First-principles data

Crystal  Symmetry  Theory  Bulk modulus [GPa]
Zr₆CO  No. 155  r2SCAN  129
ordered Cd₀.₂₅Zn₀.₇₅Te  No. 121  r²SCAN+rVV10  50